Simulation summary

crystal  space group  theory  result
orthorhombic BaCaGa₄O₈  Imm2  DFT-HSE06  calculated smallest direct band-gap energy Eg,dir 4.93 eV; calculated fundamental gap including spin–orbit effects 4.92 eV
monoclinic CuBr₂  C2/m  DFT-HSE06  calculated smallest direct band-gap energy Eg,dir 2.20 eV
tetragonal LiGdBr₄  I4₁/a  DFT-HSE06  calculated smallest direct band-gap energy Eg,dir 4.67 eV
monoclinic C₁₃H₈N₄S₄  C2/c  DFT-HSE06  calculated smallest direct band-gap energy Eg,dir 3.23 eV; calculated fundamental gap including spin–orbit effects 3.20 eV
triclinic Cr₄Si₄O₁₃  P-1  r²SCAN+U  calculated smallest direct band-gap energy Eg,dir 1.37 eV
elpasolite Cs₂KAlF₆  -  DFT-HSE06  calculated smallest direct band-gap energy Eg,dir 9.21 eV; calculated fundamental gap including spin–orbit effects 9.21 eV
monoclinic RbK₂ZnF₆  P2₁/c  DFT-HSE06  calculated smallest direct band-gap energy Eg,dir 1.17 eV
monoclinic AuSnSbTe₃  P2₁/m  DFT-HSE06  calculated smallest direct band-gap energy Eg,dir 0.87 eV; calculated fundamental gap including spin–orbit effects 0.55 eV; calculated lowest direct energy gap with spin–orbit effects 0.78 eV
monoclinic Na₃YbF₇  Cm  DFT-HSE06  calculated smallest direct band-gap energy Eg,dir 0.11 eV
orthorhombic ordered ZrSe₀.₅S₁.₅  Pmn2₁  DFT-HSE06  calculated smallest direct band-gap energy Eg,dir 1.58 eV; calculated fundamental gap including spin–orbit effects 1.46 eV
MnTiTeO6  P-31c  DFT-HSE06  calculated smallest direct band-gap energy Eg,dir 3.31 eV; calculated fundamental gap including spin–orbit effects 3.08 eV
NaSrCeBr6  P-31c  DFT-HSE06  calculated smallest direct band-gap energy Eg,dir 4.82 eV
monoclinic LiPaAt₆  C2  r²SCAN+rVV10  calculated smallest direct band-gap energy Eg,dir 1.20 eV; calculated fundamental gap including spin–orbit effects 0.91 eV; calculated lowest direct energy gap with spin–orbit effects 0.94 eV
CaPbMgCl6  P-31c  DFT-HSE06  calculated smallest direct band-gap energy Eg,dir 5.22 eV; calculated fundamental gap including spin–orbit effects 4.23 eV; calculated lowest direct energy gap with spin–orbit effects 4.24 eV
monoclinic KSbI₄  C2/m  DFT-HSE06  calculated smallest direct band-gap energy Eg,dir 2.21 eV; calculated fundamental gap including spin–orbit effects 1.76 eV; calculated lowest direct energy gap with spin–orbit effects 1.86 eV
tetragonal ordered Rb₀.₅K₀.₅N₃  I422  DFT-HSE06  calculated smallest direct band-gap energy Eg,dir 5.53 eV; calculated fundamental gap including spin–orbit effects 5.53 eV